[r2SCAN+rVV10+SOC] NbPt2 (110) [I4/mmm], 4.8 Å film: work function = 4.81 eV